Fe3Si (Fm-3m) (-2.4% uniaxial strain along [001], other dimensions held) was studied in LDA (remark: doubtful), where its E_strain equals 7.004 meV per atom.
AlNbO4 (Cmmm) (-3% uniaxial strain along [100]) was studied in GGA-PBEsol, where its E_strain equals 18.30 meV per atom and its axial stress under uniaxial loading (tensile positive) equals -18.98 GPa.
Within BEEF-vdW, InGeTe2 (R-3m, No. 166) (-1.5% biaxial strain in the (0001) plane) (remark: doubtful) is found to have an E_strain of 2.352 meV per atom.
BaMn2Sb2 (I4/mmm, No. 139) (+3% uniaxial strain along [100], other dimensions held) was studied in MACE-MPA-0 (machine-learned potential) (remark: not the ground state), where its E_strain equals 5.117 meV per atom and its axial stress under uniaxial loading (tensile positive) equals 2.034 GPa.
wolframite-type NiWO4 (+0.75% biaxial strain in the (010) plane) was studied in MACE-MPA-0 (machine-learned potential) (remark: not the ground state), where its E_strain equals 1.012 meV per atom and its average in-plane stress (tensile positive) equals 1.896 GPa.
LaCO3F (P-62m) (+3.6% shear strain between [0001] and [11-20]) was studied in PET-MAD-S 1.6 (machine-learned potential), where its E_strain equals 1.721 meV per atom and its shear component of the stress tensor equals 1.255 GPa.
GaAl2N3 (Imm2, No. 44) (-2% biaxial strain in the (001) plane) was studied in r²SCAN, where its E_strain equals 8.408 meV per atom and its average in-plane stress (tensile positive) equals -6.308 GPa.
InAl2B2As5 (R3m, No. 160) (+2.25% shear strain between [11-20] and [0001]) was studied in PET-OMat-S (machine-learned potential), where its E_strain equals 1.070 meV per atom and its shear component of the stress tensor equals 0.766 GPa.